Formula; Theory; Remark; Minimum energy thermochemically required for the reaction at 0 K [eV]
gas-phase ion-pair formation e⁻ + Si(nBu)Cl3 → Si(nBu)Cl2⁺ + Cl⁻ + e⁻; ωB97M-V//ωB97X-D3(BJ); not checked against measurements; 7.93